{"formula": "HgPb2Br4", "sg": "C2/m", "case": "(001) surface plane, film 21.7 angstroms in thickness", "xc": "LDA", "remark": "doubtful: it includes the strain energy of another functional's geometry", "surface energy [J/m2]": 0.25}
{"formula": "ZrPtZnIn", "sg": "F-43m", "xc": "PBEsol", "lowest optical phonon at the zone centre (negative if imaginary) [cm⁻¹]": 100.3}
{"formula": "Ag8Al", "sg": "I4/mmm", "case": "(001) surface, 4.1 Å film", "xc": "r²SCAN+SOC", "work function [eV]": 4.31}
{"formula": "ZrTi2Mn", "sg": "P4/mmm", "xc": "HSEsol", "computed band gap [eV]": 0.00}
{"formula": "Fr2NaInBr6", "sg": "Fm-3m", "case": "neutral Fr interstitial, 30-atom cell, from the pure elements", "xc": "HSE06", "remark": "doubtful: it includes the strain energy of another functional's geometry", "formation energy [eV]": 1.48}
{"formula": "Rb2NaMnH6", "sg": "P-3m1", "xc": "HSE06", "computed gap between filled and empty levels [eV]": 2.525}
{"formula": "FePd2Au", "sg": "P4/mmm", "case": "(110) surface plane, film 3.9 angstroms in thickness", "xc": "PBEsol+SOC", "net magnetic moment [μB/atom]": 0.99}
{"formula": "HfTi3C2N2", "sg": "R-3m", "case": "S substituting for N, 1 in 8", "xc": "PBEsol", "density of states within about 0.4 eV of the Fermi level [states/eV per atom]": 0.321}
{"formula": "MgTi5Ni6", "sg": "C2/m", "case": "neutral Mg-on-Ti antisite (site 3 of 3), 24-atom cell, from the pure elements", "xc": "r²SCAN", "formation energy [eV]": -0.12}
{"formula": "Y5InTe4", "case": "thin (001)-oriented layer, approximately 9 Å thick, indexed in the unit cell of the ordered structure", "xc": "HISS", "density of states within about 0.2 eV of the Fermi level [states/eV per atom]": 0.305}
{"formula": "MgYAg6", "sg": "C2/m", "case": "Pb substituting for Ag (next to 8 Ag, 3 Mg and 1 Y), 8.33% Pb", "xc": "r²SCAN", "density of states within about 0.4 eV of the Fermi level [states/eV per atom]": 0.320}
{"formula": "Zr4CoNi3Bi4", "sg": "P-43m", "xc": "PBEsol", "formation energy [eV/atom]": -0.41}
{"formula": "Cu2GeS3 (copper germanium sulphide)", "sg": "Cmc2_1", "xc": "LDA", "mean electron effective mass [m_e]": 0.09}
{"formula": "InAl2Se3", "sg": "C2/m", "xc": "HSE06+D3", "mean distance from Al to its 4 nearest neighbours [Å]": 2.487}
{"formula": "CaY8", "sg": "I4/mmm", "xc": "PBEsol", "density of states within about 0.2 eV of the Fermi level [states/eV per atom]": 1.608, "shear modulus (Hill average) [GPa]": 21.62, "Young's modulus (Hill average) [GPa]": 54.47, "elastic constant C11 [GPa]": 70.21, "elastic constant C12 [GPa]": 12.98, "elastic constant C13 [GPa]": 29.72}
{"formula": "VNi2Al", "sg": "Fm-3m", "case": "(110) surface plane, film 6.1 angstroms in thickness", "xc": "PBEsol", "density of states within about 0.2 eV of the Fermi level [states/eV per atom]": 1.204}
{"formula": "Ge7Si5C2", "sg": "R3m", "xc": "HSE06", "density of states within about 0.4 eV of the Fermi level [states/eV per atom]": 0.043}
{"formula": "Fe2Pt2PdMn3", "sg": "C2/m", "xc": "r²SCAN", "remark": "doubtful: it relaxed to a cell whose proportions differ from the given one's by over 8%", "volume [Å³/atom]": 14.5}
{"formula": "Gd3Cu3Sb4", "sg": "I-43d", "case": "Sn-for-Sb substitution (SnSb), 1 out of 16", "xc": "HISS", "remark": "doubtful", "computed widest gap near the Fermi level [eV]": 0.431}
{"formula": "IrRh2Zn", "sg": "I4/mmm", "xc": "PET-OMAD-S (machine-learned potential)", "volume [Å³/atom]": 13.5}
{"formula": "CuHf2Bi3", "sg": "P-4m2", "xc": "vdW-DF", "density of states within about 0.4 eV of the Fermi level [states/eV per atom]": 0.567}
{"formula": "Zr2V3Al", "sg": "R-3m", "xc": "HSE06", "elastic constant C33 [GPa]": 208.9, "elastic constant C44 [GPa]": 44.22, "Poisson's ratio (Hill average)": 0.412}
{"formula": "Nb4AlC3", "sg": "P63/mmc", "case": "Li substituting for Nb (3-fold site), 4.17% Li", "xc": "PBEsol", "density of states within about 0.4 eV of the Fermi level [states/eV per atom]": 0.289}
{"formula": "BaZnCdGa2", "sg": "C2", "xc": "optB88-vdW", "density of states within about 0.4 eV of the Fermi level [states/eV per atom]": 0.448}